{"compound": "β-gallium sesquioxide", "system": "Ga-site Ge (Ge_{Ga}), Wyckoff letter i, multiplicity 4, bonded to 4 O, mean bond length 1.85 Å", "measured": "Ga2O3 (β, C2/m): defect level below the conduction band 30 meV (for Ge, donor, Ga site, temperature-dependent Hall effect), defect level below the conduction band 30 meV (for Ge, donor, low donor concentration limit, approximate, temperature-dependent Hall effect)", "method": "DD-RSH-CAM + a hydrogenic model with r²SCAN's band mass", "remark": "the host's gap may be too wide; this method missed its lab check", "ε(+1/0) − Ev [eV]": 5.71, "donor ionization energy (+1/0) [eV]": 0.03}
{"compound": "MoS2 monolayer with F on 5.7 S sites per nm²", "system": "reaction S(surface) + 1/2 F2(g) → F(surface) + 1/2 S2(g), surface unit cell of 1.40 nm²", "method": "r²SCAN+rVV10", "remark": "not checked against measurements; a rebuilt layer, which a real surface needn't reach", "average ΔE of reaction over the coverage range from zero to the present coverage [eV]": -0.48}
{"compound": "substrate-free HfO2 film with a thickness of 6 cation layers, cut parallel to the (001) plane of the polar Pca21 crystal", "system": "polar c axis, 1×2 supercell, 2 OH⁻ adsorbed on the positive surface and as many H⁺ on the negative, 1 Ca substituting for Hf and 1 O vacancy, all per 52 Å² cell, dopants in the central layers", "method": "r²SCAN on r²SCAN+rVV10 geometries", "remark": "not checked against measurements; sensitive to the arrangement of H; its sign can depend on which middle layer the dopants took", "E_vac offset change vs. undoped film (P+ face minus P− face) [eV]": -1.44}
{"compound": "isolated neutral Sr–Re atom pair", "system": "lowest electronic state found, head-on collision, vs. center-of-mass energy", "method": "scalar-relativistic r²SCAN", "remark": "not checked against measurements", "minimum internuclear distance at a collision energy of 300 eV [Å]": 0.942, "minimum internuclear distance at a collision energy of 1000 eV [Å]": 0.699, "minimum internuclear distance at a collision energy of 3000 eV [Å]": 0.515}
{"compound": "W on Mo's site in amorphous MoN", "system": "mean over sites", "method": "PBEsol on r²SCAN geometries", "remark": "not checked against measurements; a learned potential made the glass; sites were chosen for an easy hop of the host's atom", "dopant–vacancy pair binding energy, adjacent Mo vacancy, positive if attractive [eV]": 0.06, "migration energy for exchange with a neighbouring Mo vacancy [eV]": 1.38, "Q − Q_self for the vacancy hop, with Mo as the self-diffusing atom (barrier difference less binding) [eV]": 0.01}
{"compound": "gas-phase reaction TeMe(hmds) → TeMe + hmds", "system": "hmds: bis(trimethylsilyl)amido", "method": "ωB97M-V//PBE0-D3(BJ)", "remark": "not checked against measurements; spin-orbit coupling is treated only roughly", "bond dissociation enthalpy, ΔH_298 [kJ/mol]": 236.4, "G(products) − G(reactants) at 298 K and 1 bar [kJ/mol]": 178, "G(products) − G(reactants) at 500 K and 1 bar [kJ/mol]": 137, "G(products) − G(reactants) at 700 K and 1 bar [kJ/mol]": 98}
{"compound": "the gas-phase dissociative ionization e⁻ + SnCl → Sn + Cl⁺ + 2 e⁻", "method": "B2GP-PLYP-D3(BJ)//ωB97X-D3(BJ)", "remark": "not checked against measurements; an atom's spin-orbit lowering may be too small", "thermochemical onset at 0 K [eV]": 16.74}
{"compound": "β-Si3N4(0001) with 6.0 OH and 6.0 NH per nm²", "system": "bis(cyclopentadienyl)dimethylhafnium adsorbed, 1.50 nm² cell", "method": "r²SCAN+rVV10", "remark": "the slab has a lower form", "change in the cell's dipole moment on adsorption (positive if its positive end points outward) [e Å]": 0.76, "zero-point energy (ZPE) contribution to the adsorption energy [eV]": 0.04, "ΔS_ads (harmonic, 250 °C, 1 bar) [J/(mol K)]": -187}
{"compound": "hydrolytic cleavage of the silicon–oxygen bond of the low-k organosilicate model compound Si(OSiH3)2(CH3)-OSiH3 by H3O⁺ in aqueous acid", "system": "3 extra explicit H2O, [etchant] = 1 M, associative pathway", "method": "r²SCAN-D4/SMD//B3LYP-D4", "remark": "this method missed its lab check; probably too high, as the hydronium must stay beside the bond", "ΔG‡ at 25 °C (maximum rise in G from the reactants or any prior minimum) [kJ/mol]": 95.1, "log10(k_Eyring/s⁻¹) per bond at 25 °C with 1 mol/L etchant": -3.9}
{"compound": "amorphous In-Zn oxide (In:Zn = 1:2)", "system": "O atom (bonded to 2 In and 2 Zn; 3.88 Å from the defect) at interstitial H (charge -1; as a hydroxyl; nearest metals Zn at 2.4 Å, Zn at 2.5 Å, In at 2.6 Å, In at 2.6 Å and In at 2.8 Å)", "method": "r2SCAN", "remark": "not checked against measurements; a learned potential made the glass; it may ionize in a larger cell; metals trap two of the electrons, and in HSE06 such forms are almost never as stable as charge +1; includes a lasting rearrangement of the glass; without the cell's charged background, about 0.2 eV higher per unit of positive charge; with the core hole its sign may differ", "O 1s binding energy shift in the initial-state approximation, relative to the O mean in the pristine film [eV]": 0.22, "ΔEB(O 1s, initial state) with respect to the same site in the defect-free cell [eV]": 0.20}
{"compound": "tetragonal HfO2:Ce (P42/nmc, Ce at 6.25% of cations)", "system": "εxx = εyy = -3% referred to the polar phase's (001) plane, this phase's own lowest-energy orientation, one SQS realization, Hf30Ce2O64", "method": "PBEsol", "remark": "the same calculation in r2SCAN+rVV10 missed its lab check", "relative energy with respect to the ferroelectric Pca2_1 film [meV per formula unit]": 25.7}
{"compound": "H-terminated Si(001)-(2×1) apart from the reaction site, with one subsurface C atom directly below the reaction site", "system": "reaction SiH2Cl2(g) → SiH2Cl* + Cl* (dissociative adsorption) at the two atoms of one dimer (bare Si and bare Si), surface cell area 2.36 nm²", "method": "rev-vdW-DF2//r²SCAN+rVV10", "remark": "not checked against measurements", "E_ads before reaction (negative = bound) [eV]": -0.44, "product energy referenced to the separated reactants [eV]": -2.32}